DFT results

Q: What does r2SCAN+rVV10 give for CsKS (F4̄3m)?
A: The hole mass in the lightest direction is 2.03 mₑ, the hole mass in the heaviest direction is 2.03 mₑ, the density-of-states mass of the holes is 20.03 mₑ, the holes' distance to the next band at their edge is 0.00 eV, the holes' least distance to the next band, among the states near their edge is 0.00 eV and the distance from the holes' edge to the other spin's is 0.00 eV.